compound & space group & case & theory & remark & result & experimental value \\
\hline
In$_{2}$Ag$_{12}$AlGa & I4/mmm & - & TPSS & - & reflectance at 589 nm 83.68 %; refractive index at 589 nm 0.848; optical extinction coefficient at a wavelength of 589 nm 4.167; refractive index at 193 nm 1.053; optical extinction coefficient at a wavelength of 193 nm 1.498 & - \\
MgZrNb$_{2}$O$_{8}$ & P2 & neutral $\mathrm{V_{O}}$ center (site 3 of 4), 48 atoms per supercell, pure elements as reference & r2SCAN+D3(BJ) & doubtful: it includes the strain energy of another functional's geometry & E$_{f}$ 6.97 eV & - \\
ZnIn$_{3}$AsSe$_{4}$ & P1 & $\mathrm{Ge_{In}}$ center (site 2 of 3), 1 out of 12 & PBEsol & - & substitution energy E$_{sub}$ 1.34 eV & - \\
EuTiO$_{3}$Cl & C2/m & - & PBEsol & - & near-Fermi-level density of states (DOS, window half-width ≈ 0.4 eV) 1.092 states/eV per atom; spin polarisation in the vicinity of the Fermi level 99.88 %; largest on-site spin moment 6.021 μB & - \\
NaTl2AlF6 & Fm-3m & - & HSE06 & - & cell parameter a 8.415 angstrom & - \\
Nb$_{3}$Te$_{2}$Se$_{4}$ & P1 & - & r2SCAN+D3(BJ) & - & V/N 23.9 A^3/atom & - \\
TaRhAl$_{2}$(110) surface & P4/mmm & d$_{slab}$ = 8.3 Å & HSEsol & doubtful: it includes the strain energy of another functional's geometry & specific surface energy 2.34 J/m2 & - \\
Ga$_{5}$Al$_{2}$Sb$_{7}$ & P1 & neutral $\mathrm{V_{Sb}}$ center (site 1 of 4), calculated in a cell of 28 atoms & HSE06 & - & calculated energy gap between occupied and unoccupied states 0.000 eV & - \\
Pt$_{3}$In & C2/m & neutral $\mathrm{V_{Pt}}$ center (site 3 of 3), Pt-rich limit, 32-atom supercell & AM05 & doubtful: it includes the strain energy of another functional's geometry & E$_{f}$ 1.22 eV & - \\
zinc-blende CdS & F-43m & As substituting for Cd, 1 in 16 & LDA & - & calculated largest energy gap near the Fermi level 1.054 eV; calculated energy gap between occupied and unoccupied states 0.000 eV & undoped CdS (sphalerite, F-43m): band gap 2.4 eV \\
Rh$_{3}$Pt(0001) surface & P6$_{3}$/mmc & d$_{slab}$ = 8.8 Å & PET-OMat-S (machine-learned potential) & - & specific surface energy 1.82 J/m2 & - \\
MnPt$_{3}$Sb$_{8}$ & R$\bar{3}$ & - & r2SCAN & not the ground state & near-Fermi-level density of states (DOS, window half-width ≈ 0.4 eV) 0.199 states/eV per atom; spin polarisation in the vicinity of the Fermi level 8.29 %; largest on-site spin moment 3.607 μB & - \\
Zr$_{2}$IrCo & Cmcm & - & PBEsol & - & calculated band gap 0.00 eV & - \\
Pd3Sb2 & Ibam & - & HSE06 & - & near-Fermi-level density of states (DOS, window half-width ≈ 0.2 eV) 0.335 states/eV per atom & - \\
CaNb$_{6}$Sn$_{6}$ & P6/mmm & $\mathrm{In_{Sn}}$ center (site 1 of 3), 1 out of 12 & PET-OMat-S (machine-learned potential) & - & substitution energy E$_{sub}$ 0.50 eV & - \\
La$_{2}$Pd$_{6}$Al & - & (10$\bar{1}$0)-oriented film, ~10 Å thick, indexed on the ordered crystal's axes, outermost La replaced by Lu & r2SCAN & - & vacuum work function 3.75 eV & - \\
TiTa$_{2}$W$_{8}$ & - & (001)-oriented film, ~14 Å thick, indexed on the ordered crystal's axes, outermost W replaced by Mo & HSEsol & - & calculated band gap 0.00 eV & - \\
GdTe$_{2}$ (gadolinium ditelluride) & P4/nmm & (100) facet, d$_{slab}$ = 4.4 Å & HISS & - & largest on-site spin moment 7.072 μB & - \\
SnBr2 & Pnma & neutral Br interstitial, 24-atom cell, Sn-rich & MACE-MPA-0 (machine-learned potential) & doubtful: it includes the strain energy of another functional's geometry & E$_{f}$ 2.66 eV & - \\
Cd$_{3}$ZnS$_{3}$Te & P1 & $\mathrm{Sb_{Cd}}$ center (site 2 of 6), 1 out of 12 & PBEsol & doubtful & total spin moment per cell 0.167 μB; largest on-site spin moment 0.043 μB & - \\
B2NP & Pmn21 & - & HSE06 & - & enthalpy of formation -0.35 eV atom⁻¹ & - \\
CaPdAlSi$_{2}$(100) surface & I$\bar{4}$m2 & d$_{slab}$ = 8.1 Å & LDA & doubtful: it includes the strain energy of another functional's geometry & specific surface energy 1.32 J/m2 & - \\
α-PbO2-type tin dioxide & - & $\mathrm{Au_{Sn}}$ center, 1 out of 8 & WC & doubtful: the run may have ended in a false, metastable or unconverged electronic or spin state & total spin moment per cell 0.260 μB; largest on-site spin moment 0.089 μB & - \\
β-zinc molybdate & - & $\mathrm{Sb_{Mo}}$ center, 1 out of 4 & r2SCAN+D3(BJ) & - & total spin moment per cell 1 μB; largest on-site spin moment 0.203 μB & - \\